- gaseous NbCl5(OMe2)⁺, doublet, cation of: pentachloro(dimethyl ether)niobium: ωB97X-D3(BJ) largest Cl–Nb–O bond angle 174 degrees